(101) surface of α-cristobalite SiO$_{2}$ with 4.9 Q³ silanols/nm², band of the antisymmetric N-C stretch of CH3 bonded to N (the highest in wavenumber of 3 such; one mode per cell) at the reacting site after the step Hf-O-H* + SiH(NMe2)3 → Hf-O-SiH(NMe2)2* + HNMe2 (earlier: HfCl4 binds at O-H and loses Cl as HCl, then H2O replaces the grafted group's Cl with OH, releasing HCl (three times)), 1.6 nm² cell by DFT-PBEsol (remark: not checked against measurements; the product may have lower forms) => per-cell infrared absorption intensity for light polarized normal to the surface 52 km/mol